Calculated properties

Task: estimate the r2SCAN meta-GGA result for Ti6O (P-31m, trigonal).
Answer: shear modulus 69.3 GPa, Young's modulus 179 GPa, Poisson ratio 0.29, density 4.72 g/cm³, hydrostatic bulk modulus 142 GPa and universal anisotropy index 0.57